Simulation summary

H-covered Co(0001) (1 ML, fcc sites), reaction Ru(tmm)(CO)3 → C7H5O3Ru* + H* (by C-H scission; Ru(tmm)(CO)3 = tricarbonyl(trimethylenemethane)ruthenium), 0.84 nm² periodic slab model | optB88-vdW//r2SCAN+rVV10 (remark: not checked against measurements) | reaction energy (from the separated reactants to the adsorbed products) 1.70 eV
bare Cu(110), reaction MoCl5 → MoCl4* + Cl* at a full inhibitor layer of butanethiol (bound by BuSH → C4H9S* + ½ H2; 5.6 per nm²), less one molecule per cell,, 1.08 nm² cell, gas at 10 Pa | transition-state theory on r2SCAN+rVV10 (remark: not checked against measurements; from a constrained structure, not a true saddle; the inhibitors move aside, over an unknown barrier; the top may be a constrained point on the way into the layer; with estimated vibrations) | log10 of the reverse rate constant in s⁻¹ (400 °C) -3.4 | log10 of the reaction probability per collision (400 °C) 0.0
clean NiAl(110) surface, inhibitor layer of butanethiol (bound by BuSH → C4H9S* + ½ H2), 0.92 nm² supercell, coverage of 1.1 molecules/nm² | r2SCAN+rVV10 | mean length of the S-Ni bonds to the surface 2.21 Å | mean length of the S-Al bonds to the surface 2.45 Å | mean Bader charge of a molecule's largest adsorbed fragment -0.81 e | change in the cell's dipole moment from the uninhibited surface (positive if its positive end points outward) 0.52 e Å
bare TaN(100) (cubic, distorted), reaction Hf(NMe2)4 → C8H23HfN4* + H* (by C-H scission, on the surface's metal atoms; Hf(NMe2)4 = tetrakis(dimethylamido)hafnium) at a full inhibitor layer of (dimethylamino)trimethylsilane (bound by SiMe3(NMe2) → SiC5H14N* + ½ H2; 1.9 per nm²), less one molecule per cell,, 1.54 nm² periodic slab, gas held at 10 Pa | transition-state theory on r2SCAN+rVV10 (remark: not checked against measurements; no path to this product was searched; the ideal slab's distortion is peculiar to this cell; with estimated vibrations) | log10 of the reverse rate constant in s⁻¹ (250 °C) -1.6
bare Ru(0001) surface, reaction Ru(EtCp)2 → C14H17Ru* + H* (by C-H scission; Ru(EtCp)2 = bis(ethylcyclopentadienyl)ruthenium) at a full inhibitor layer of imidazole (bound by imidazole → C3H3N2* + ½ H2; 4.4 per nm²), less one molecule per cell,, 1.57 nm² periodic slab, gas held at 10 Pa | transition-state theory on optB88-vdW//r2SCAN+rVV10 (remark: not checked against measurements; assumes that the H is carried off; with estimated vibrations) | log10 of the net rate per site in s⁻¹, ignoring competing reactions (150 °C) 3.9 | log10 of the net rate per site in s⁻¹, ignoring competing reactions (250 °C) 3.2 | log10 of the net rate per site in s⁻¹, ignoring competing reactions (350 °C) 2.5
a-HfO₂ slab with 6.7 surface OH per nm², reaction imidazole* → imidazole at a full inhibitor layer of imidazole (bound by imidazole + OH* → C3H3N2* + H2O; 3.3 per nm²), 1.19 nm² periodic slab model | transition-state theory on r2SCAN+rVV10 (remark: this method missed its lab check on layers' densities and losses; no saddle was found; one patch of a glass that a learned potential made; the loss may only thin the layer; with estimated vibrations) | log10 of the net rate per site in s⁻¹, ignoring competing reactions (150 °C) -4.3 | log10 of the net rate per site in s⁻¹, ignoring competing reactions (250 °C) -0.1 | log10 of the net rate per site in s⁻¹, ignoring competing reactions (350 °C) 2.8 | log10 of the net rate per site in s⁻¹, ignoring competing reactions (450 °C) 4.8
SiO₂(101) (α-cristobalite, 4.9 single SiOH/nm²), reaction Ru(tmm)(CO)3 → Ru(tmm)(CO)2* + CO (Ru(tmm)(CO)3 = tricarbonyl(trimethylenemethane)ruthenium), 1.63 nm² periodic slab model | HSE06-D3(BJ)//r2SCAN+rVV10 (remark: not checked against measurements) | reaction energy (from the separated reactants to the adsorbed products) 0.75 eV | reaction energy (from the separated reactants to the separated products) 0.84 eV | desorption energy of the gaseous product 0.09 eV
bare W(110) surface, reaction Mo(cht)(CO)3 → Mo(cht)(CO)3* (between the inhibitors; Mo(cht)(CO)3 = tricarbonyl(cycloheptatriene)molybdenum) at a full inhibitor layer of 3-hexyne (bound by hexyne → C6H9* + ½ H2; 3.4 per nm²), less one molecule per cell,, 1.48 nm² periodic slab, gas held at 10 Pa | transition-state theory on rev-vdW-DF2//r2SCAN+rVV10 (remark: not checked against measurements; from a constrained structure, not a true saddle; the top may be a constrained point on the way into the layer; with estimated vibrations) | log10 of the reverse rate constant in s⁻¹ (250 °C) -14.5 | log10 of the reaction probability per collision (250 °C) -6.2
clean TiN(100) surface, H2 adsorbed on a full inhibitor layer of diethyl sulfide (bound by Et2S → C2H5S* + C2H5*; 2.2 per nm²), 1.78 nm² periodic slab model | r2SCAN+rVV10 | change in the cell's dipole moment on adsorption (positive if its positive end points outward) 0.04 e Å | change in work function on adsorption -0.05 eV | zero-point correction to the adsorption energy 0.13 eV | harmonic entropy of adsorption (250 °C, 1 bar) -113 J/(mol K)
bare Rh(111) as against amorphous HfO₂ with 6.7 × 10¹⁴ OH/cm², initial uptake of MoO2Cl2 with no inhibitor, precursor pressure of 10 Pa | transition-state theory on optB88-vdW//r2SCAN+rVV10 (no better than guessing on published processes) (remark: r2SCAN+rVV10 missed its lab check on sticking probabilities; first steps on ideal surfaces, not a film's selectivity; one patch of a glass that a learned potential made; this approach missed its lab check on selectivity; uptake on Rh(111) may be too high) | log10 of the uptake rate on Rh(111) over that on HfO2 (250 °C) 0.0 | log10 of the uptake rate on Rh(111) over that on HfO2 (400 °C) 0.0
bare Mo(110) surface, MoCl5 adsorbed on a full inhibitor layer of FC6H4NH2 (bound by FC6H4NH2 → C6H5NF* + ½ H2; 2.6 per nm²), less one molecule per cell,, 1.54 nm² periodic slab model | transition-state theory on r2SCAN+rVV10 (remark: not checked against measurements; its electronic state is in doubt; with estimated vibrations) | Arrhenius activation energy of molecular desorption (400 °C) 5.19 eV | log10 of the prefactor of molecular desorption in s⁻¹ (400 °C) 18.1 | log10 of the rate constant of molecular desorption in s⁻¹ (250 °C) -31.9 | log10 of the rate constant of molecular desorption in s⁻¹ (400 °C) -20.8 | log10 of the rate constant of molecular desorption in s⁻¹ (550 °C) -13.7
a-Ta₂O₅ slab with 4.7 surface OH per nm², reaction O-H* + MoCl5 → O-MoCl4* + HCl at a full inhibitor layer of butanethiol (bound by BuSH + OH* → C4H9S* + H2O; 3.1 per nm²), less one molecule per cell,, 1.27 nm² periodic slab model | rev-vdW-DF2//r2SCAN+rVV10 (remark: not checked against measurements; one patch of a glass that a learned potential made; the slab has a lower form) | reaction energy (from the separated reactants to the separated products) -0.15 eV
disordered RuO₂/Ru(0001) with 3.8 OH nm⁻², a stand-in for ruthenium's native oxide, reaction O-H* + HfCpCl3 → O-HfCl3* + CpH (HfCpCl3 = trichloro(cyclopentadienyl)hafnium), 1.57 nm² periodic slab model | optB88-vdW//r2SCAN+rVV10 (remark: not checked against measurements; its electronic state is in doubt; one patch of a glass that a learned potential made) | reaction energy (from the separated reactants to the adsorbed products) -1.41 eV | reaction energy (from the separated reactants to the separated products) -0.52 eV | desorption energy of the gaseous product 0.89 eV
a-Al₂O₃ slab with 7.2 surface OH per nm², reaction O-H* + Ru(EtCp)(NC4H4) → O-Ru(NC4H4)* + EtCpH (Ru(EtCp)(NC4H4) = (ethylcyclopentadienyl)(pyrrolyl)ruthenium), 1.11 nm² periodic slab, gas held at 10 Pa | transition-state theory on rev-vdW-DF2//r2SCAN+rVV10 (remark: this method missed its lab check on sticking probabilities; a lower path may exist; an upper limit; one patch of a glass that a learned potential made; the slab has a lower form) | log10 of the net rate per site in s⁻¹, ignoring competing reactions (150 °C) -19.4 | log10 of the net rate per site in s⁻¹, ignoring competing reactions (250 °C) -12.8 | log10 of the net rate per site in s⁻¹, ignoring competing reactions (450 °C) -9.0